DFT results

At the r2SCAN level, Mg₇In₅ intermetallic (P4/mmm, tetragonal) shows a volumetric mass density of 4.56 g/cm3, a ΔE vs. competing phases of 11 meV/atom, an atomisation energy per atom of 2.12 eV atom⁻¹ and a D(EF) of 0.38 per eV per atom.